Calculations on V2TiSi6 in C222, orthorhombic with r2SCAN+D3(BJ)-ATM yield a N(E) within ~0.2 eV of E_F of 0.309 states/eV per atom.

Calculations on a neutral vacancy on the tungsten sublattice in WUB4 in Cmmm, orthorhombic (24-atom cell, from the pure elements) with DFT-LDA (remark: doubtful: it includes the strain energy of another functional's geometry) yield a formation energy of 2.44 eV.

Calculations on the (100) surface of Zr2AuAl2 in P4/mbm (9.8 Å film) with HSE06 hybrid DFT (remark: doubtful: it includes the strain energy of another functional's geometry) yield a surface energy γ of 1.98 J m-2.

With PET-OMAD-S+D3(BJ) (machine-learned potential), we obtain for a sheet of BiSbSe2Te in R3m (1 layer) a ΔE_f of -0.11 eV atom⁻¹.

With TPSS, we obtain for bismuth at the silicon position in TaSi2 in P3212, trigonal (1 in 18) a N(E) within ~0.4 eV of E_F of 0.304 states/eV per atom.

With DFT (PBEsol), we obtain for magnesium at the silicon position (next to 6 Si) in ordered Ge0.125Si0.875 in R-3m, rhombohedral (1 in 28) a substitution energy E_sub of 0.18 eV.

Calculations on iodine at the tellurium position in Nb5Te4 in I4/m, tetragonal (1 in 12) with rev-vdW-DF2 (remark: doubtful: it includes the strain energy of another functional's geometry) yield a substitution energy E_sub of 0.25 eV.

Calculations on a freestanding sheet of Sn3TaS2Se6 in P2/m, monoclinic (2 layers) with r2SCAN+D3(BJ) yield a N(E) within ~0.2 eV of E_F of 0.148 states/eV per atom.